Computed values

According to DFT-HSE06, delafossite CuFeO2 [R-3m] has a bulk modulus K at the HSE06 level of 160 GPa, a modulus of rigidity from HSE06 of 52 GPa and a Young's modulus calculated with HSE06 of 141 GPa. In experiments on it, the bulk modulus is 156 GPa (delafossite, powder, 3rd-order Birch-Murnaghan fit, high-pressure XRD).